According to RPBE, the (303̄1)[12̄10] symmetric tilt grain boundary in hcp Ru (pulled along its normal at 0 K with the lateral lattice held, 60-site bicrystal 2.7 Å across at its narrowest with boundaries 12 Å apart) (remark: not checked against measurements; a lower structure of the boundary may exist; the cell's two boundaries interact) has a relative change in ideal tensile strength versus bulk loaded along the same direction in the primitive cell of -38.5 %.